monoclinic Rb<sub>3</sub>CuMn<sub>2</sub>Cl<sub>9</sub> [C2/m] / r²SCAN+U shifted to the HSE06 gap / direct absorption at 589 nm 15 per μm
tetragonal BaZrPt [P4/nmm] / DFT-r2SCAN / field gradient Vzz (Pt) -10.5 ×10²¹ V/m² / field gradient's asymmetry (Pt) 0.00